Simulation summary

a-C (mass density 3.079 g cm⁻³) was studied in r2SCAN+rVV10 (remark: a learned potential made the glass), where its hydrostatic pressure equals 4.4 GPa.

amorphous C81Si19 at 2.140 g/cm³ was studied in r2SCAN+rVV10 (remark: a learned potential made the glass), where its hydrostatic pressure equals -3.9 GPa.

a-B₀.₇₄Si₀.₁₇O₀.₀₉ (mass density 2.063 g cm⁻³) was studied in r2SCAN+rVV10 (remark: a learned potential made the glass), where its hydrostatic pressure equals -4.8 GPa.

Within r2SCAN+rVV10, a-Si-C (14 at.% C, balance Si, mass density 2.503 g cm⁻³) (remark: a learned potential made the glass) is found to have a hydrostatic pressure of -0.1 GPa.

Within r2SCAN+rVV10, amorphous silicon-nitrogen-hydrogen (74 at.% Si, 6 at.% N and 20 at.% H, mass density 2.265 g cm⁻³) (remark: a learned potential made the glass) is found to have a hydrostatic pressure of 2.7 GPa.

Within r2SCAN+rVV10, amorphous carbon-hydrogen (95 at.% C and 5 at.% H, mass density 3.389 g cm⁻³) (remark: a learned potential made the glass; the glass is under strong stress) is found to have a hydrostatic pressure of 27.3 GPa.

Within r2SCAN+rVV10, amorphous boron-carbon-hydrogen (10 at.% B, 45 at.% C and 45 at.% H, mass density 2.194 g cm⁻³) (remark: a learned potential made the glass; the glass is under strong stress) is found to have a hydrostatic pressure of 22.9 GPa.

amorphous C67H33 at 2.518 g/cm³ was studied in r2SCAN+rVV10 (remark: a learned potential made the glass; the glass is under strong stress), where its hydrostatic pressure equals 19.3 GPa.

Within r2SCAN+rVV10, amorphous carbon-hydrogen (85 at.% C and 15 at.% H, mass density 2.180 g cm⁻³) (remark: a learned potential made the glass) is found to have a hydrostatic pressure of 2.9 GPa.

a-C₃H (mass density 2.478 g cm⁻³) was studied in r2SCAN+rVV10 (remark: a learned potential made the glass), where its hydrostatic pressure equals 8.9 GPa.

amorphous silicon-carbon-hydrogen (19 at.% Si, 50 at.% C and 31 at.% H, mass density 1.668 g cm⁻³) was studied in r2SCAN+rVV10 (remark: a learned potential made the glass), where its hydrostatic pressure equals -0.8 GPa.

amorphous silicon-carbon-nitrogen-hydrogen (36 at.% Si, 20 at.% C, 28 at.% N and 16 at.% H, mass density 2.019 g cm⁻³) was studied in r2SCAN+rVV10 (remark: a learned potential made the glass), where its hydrostatic pressure equals -3.0 GPa.

a-SiN (atomic ratio Si:N = 60:40, mass density 2.742 g cm⁻³) was studied in r2SCAN+rVV10 (remark: a learned potential made the glass), where its hydrostatic pressure equals -1.0 GPa.

Within r2SCAN+rVV10, a-C-Si-N (36 at.% Si and 24 at.% N, balance C, mass density 2.122 g cm⁻³) (remark: a learned potential made the glass) is found to have a hydrostatic pressure of -3.6 GPa.

amorphous silicon-carbon-hydrogen (32 at.% Si, 38 at.% C and 30 at.% H, mass density 2.002 g cm⁻³) was studied in r2SCAN+rVV10 (remark: a learned potential made the glass), where its hydrostatic pressure equals -3.8 GPa.

a-Si-N (5 at.% N, balance Si, mass density 2.368 g cm⁻³) was studied in r2SCAN+rVV10 (remark: a learned potential made the glass), where its hydrostatic pressure equals 0.8 GPa.

amorphous silicon-boron-nitrogen-hydrogen (15 at.% Si, 17 at.% B, 38 at.% N and 30 at.% H, mass density 1.950 g cm⁻³) was studied in r2SCAN+rVV10 (remark: a learned potential made the glass), where its hydrostatic pressure equals -0.3 GPa.

Within r2SCAN+rVV10, amorphous silicon-hydrogen (66 at.% Si and 34 at.% H, mass density 2.218 g cm⁻³) (remark: a learned potential made the glass) is found to have a hydrostatic pressure of 6.5 GPa.

a-B-N (20 at.% N, balance B, mass density 2.949 g cm⁻³) was studied in r2SCAN+rVV10 (remark: a learned potential made the glass; the glass is under strong stress), where its hydrostatic pressure equals 15.0 GPa.

Within r2SCAN+rVV10, amorphous silicon-nitrogen-hydrogen (36.4 at.% Si, 37.7 at.% N and 26 at.% H, mass density 2.3 g cm⁻³) (remark: a learned potential made the glass) is found to have a hydrostatic pressure of -1.2 GPa.

Within r2SCAN+rVV10, amorphous C51Si40N9 at 2.881 g/cm³ (remark: a learned potential made the glass) is found to have a hydrostatic pressure of -0.4 GPa.

Within r2SCAN+rVV10, amorphous silicon-carbon-hydrogen (76 at.% Si, 6 at.% C and 18 at.% H, mass density 2.363 g cm⁻³) (remark: a learned potential made the glass; the alloy has partly unmixed) is found to have a hydrostatic pressure of 4.4 GPa.

Within r2SCAN+rVV10, amorphous silicon-carbon-hydrogen (19 at.% Si, 42 at.% C and 39 at.% H, mass density 1.984 g cm⁻³) (remark: a learned potential made the glass) is found to have a hydrostatic pressure of 0.9 GPa.

a-SiB (atomic ratio Si:B = 25:75, mass density 2.494 g cm⁻³) was studied in r2SCAN+rVV10 (remark: a learned potential made the glass), where its hydrostatic pressure equals -0.8 GPa.

amorphous silicon-nitrogen-hydrogen (54 at.% Si, 12 at.% N and 34 at.% H, mass density 2.168 g cm⁻³) was studied in r2SCAN+rVV10 (remark: a learned potential made the glass), where its hydrostatic pressure equals 3.6 GPa.

Within r2SCAN+rVV10, an amorphous solid of 7.7% H, 50.2% N, 42.1% Si by atoms, at 2.9 g/cm³ (remark: a learned potential made the glass) is found to have a hydrostatic pressure of -2.4 GPa.

a-Si₀.₇₄N₀.₁₇O₀.₀₉ (mass density 2.383 g cm⁻³) was studied in r2SCAN+rVV10 (remark: a learned potential made the glass), where its hydrostatic pressure equals -1.4 GPa.

Within r2SCAN+rVV10, amorphous C58Si32B10 at 2.629 g/cm³ (remark: a learned potential made the glass) is found to have a hydrostatic pressure of -5.7 GPa.

Within r2SCAN+rVV10, amorphous carbon-hydrogen (51 at.% C and 49 at.% H, mass density 2.213 g cm⁻³) (remark: a learned potential made the glass; the glass is under strong stress) is found to have a hydrostatic pressure of 27.3 GPa.

a-C₀.₅₄Si₀.₂₂N₀.₁₄O₀.₁ (mass density 2.592 g cm⁻³) was studied in r2SCAN+rVV10 (remark: a learned potential made the glass), where its hydrostatic pressure equals -2.1 GPa.

Within r2SCAN+rVV10, amorphous B46H29C15N10 at 1.851 g/cm³ (remark: a learned potential made the glass) is found to have a hydrostatic pressure of 2.0 GPa.

Within r2SCAN+rVV10, amorphous Si66N34 at 2.551 g/cm³ (remark: a learned potential made the glass) is found to have a hydrostatic pressure of -2.1 GPa.